Computed values

DFT-LDA predicts that orthorhombic ordered Si1.5Ge0.5C (100) (Imm2, no. 44) (9.4 Å thick film) (remark: doubtful: it includes the strain energy of another functional's geometry) has a γ_surf of 1.8 J/m^2.
SevenNet-0+D3(BJ) (machine-learned potential) gives the (11-20) surface of HgCdSe2 (P3m1) (8.8 Å film) a γ_surf of 0.3 J/m^2.
PET-OMat-S (machine-learned potential) predicts that rhombohedral Cu1 Ni1 Ru2 (11-20) (R-3m, no. 166) (7.8 Å thick film) has a γ_surf of 2.3 J/m^2.
r²SCAN+D4 gives rhombohedral Hg3 Se1 Te4 Zn2 (11-20) (R3m, no. 160) (8.8 Å thick film) (remark: doubtful: it includes the strain energy of another functional's geometry) a γ_surf of 0.2 J/m^2.
r²SCAN gives B2 ZrRu (110) (18.3 Å thick film) a γ_surf of 2.3 J/m^2.
optB88-vdW gives the (11-20) surface of PtSeTe (P3m1) (3.9 Å film) a γ_surf of 0.7 J/m^2.
MACE-MPA-0 (machine-learned potential) gives the (010) surface of Hf2CN (Pmmn) (6.9 Å film) a γ_surf of 1.8 J/m^2.
PET-OMAD-S (machine-learned potential) gives trigonal Mg1 N2 Si1 (11-20) (P3m1, no. 156) (6.2 Å thick film) a γ_surf of 1.1 J/m^2.
DFT-LDA gives monoclinic Ge1 Sb2 Sn1 Te5 (010) (Cm, no. 8) (6.2 Å thick film) (remark: doubtful: it includes the strain energy of another functional's geometry) a γ_surf of 0.3 J/m^2.
RPBE+D3 predicts that Cu3Au-type LiAu3 (111) (9.2 Å thick film) (remark: doubtful: it includes the strain energy of another functional's geometry) has a γ_surf of 1.4 J/m^2.
PET-OMAD-S (machine-learned potential) gives the (11-20) surface of Sn2Si3C4Ge (P3m1) (6.9 Å film) a γ_surf of 1.3 J/m^2.
PET-OMAD-S (machine-learned potential) predicts that trigonal ordered Hg0.5Zn0.5Se (11-20) (P3m1, no. 156) (8.3 Å thick film) has a γ_surf of 0.2 J/m^2.
GGA-PBEsol gives the (10-10) surface of Nb2C (P-3m1) (8.1 Å film) a γ_surf of 3.4 J/m^2.
PET-MAD-S 1.6 (machine-learned potential) predicts that the (010) surface of Sc2In2AlN5 (Imm2) (4.6 Å film) has a γ_surf of 1.0 J/m^2.
MACE-MPA-0 (machine-learned potential) gives monoclinic Al2 Cu1 Pt1 (100) (P21, no. 4) (9.5 Å thick film) a γ_surf of 1.5 J/m^2.
DFT-LDA gives cubic Ga1 Mo4 S8 (001) (F-43m, no. 216) (4.8 Å thick film) (remark: doubtful: it includes the strain energy of another functional's geometry) a γ_surf of 0.8 J/m^2.
GGA-PBE predicts that monoclinic ordered Sc0.5In0.5N (010) (C2/m, no. 12) (8.2 Å thick film) has a γ_surf of 2.0 J/m^2.
DFT-LDA predicts that orthorhombic As2 Ga1 In2 Sb1 (010) (Imm2, no. 44) (12.9 Å thick film) (remark: doubtful: it includes the strain energy of another functional's geometry) has a γ_surf of 0.7 J/m^2.
r²SCAN+rVV10 predicts that orthorhombic P2 Zr1 (010) (Pnma, no. 62) (7.0 Å thick film) (remark: doubtful: it includes the strain energy of another functional's geometry) has a γ_surf of 1.6 J/m^2.
PET-OMat-S (machine-learned potential) predicts that the (001) surface of ZrGe (Fm-3m) (5.4 Å film) has a γ_surf of 1.0 J/m^2.
GGA-PBE gives the (11-20) surface of ferroelectric LiNbO3 (R3c) (7.7 Å film) (remark: doubtful: it includes the strain energy of another functional's geometry) a γ_surf of 1.0 J/m^2.
MACE-MPA-0 (machine-learned potential) gives trigonal P2 Si1 Zn1 (11-20) (P3m1, no. 156) (7.5 Å thick film) a γ_surf of 0.5 J/m^2.
r²SCAN gives rhombohedral Lu1 Ni2 Sb2 Sc1 (11-20) (R3m, no. 160) (6.5 Å thick film) (remark: doubtful: it includes the strain energy of another functional's geometry) a γ_surf of 1.5 J/m^2.
MS2 predicts that monoclinic ordered GaP0.25As0.75 (010) (Cm, no. 8) (10.1 Å thick film) (remark: doubtful: it includes the strain energy of another functional's geometry) has a γ_surf of 0.7 J/m^2.
GGA-PBE predicts that tetragonal O6 Sr2 Ti1 Zr1 (100) (I4/m, no. 87) (11.4 Å thick film) has a γ_surf of 0.9 J/m^2.
RPBE gives rhombohedral Al2 N1 P1 (11-20) (R3m, no. 160) (5.2 Å thick film) a γ_surf of 0.7 J/m^2.
In the lab, SiO2 (amorphous) shows a mean surface energy of 0.259 J/m² (296 K, heat of solution). MACE-MPA-0+D3(BJ) (machine-learned potential) gives rutile-type SiO2 (110) (12.0 Å thick film) a γ_surf of 1.4 J/m^2.
MACE-MPA-0 (machine-learned potential) predicts that tetragonal As2 Mo1 Rb1 Ru1 (100) (I-4m2, no. 119) (3.9 Å thick film) has a γ_surf of 0.9 J/m^2.
MACE-MPA-0 (machine-learned potential) predicts that monoclinic K1 S2 Sb1 (001) (C2/c, no. 15) (8.9 Å thick film) has a γ_surf of 0.1 J/m^2.
GGA-PBEsol predicts that the (11-20) surface of delafossite PdCoO2 (R-3m) (7.0 Å film) has a γ_surf of 1.7 J/m^2.
GGA-PBEsol predicts that tetragonal Ag1 Al2 Ti1 (110) (P4/mmm, no. 123) (4.1 Å thick film) has a γ_surf of 1.5 J/m^2.
LDA (VWN) gives tetragonal Al2 Ni1 Ru1 (110) (P4/mmm, no. 123) (10.5 Å thick film) (remark: doubtful: it includes the strain energy of another functional's geometry) a γ_surf of 2.3 J/m^2.